Computed values

Calculations on GeN4Si2 (P21/m) with PBE+D3(BJ) (remark: doubtful: it includes the strain energy of another functional's geometry) yield an alloy formation enthalpy from the P63/m parent compounds Si3N4 and Ge3N4 of 9.064 meV per atom.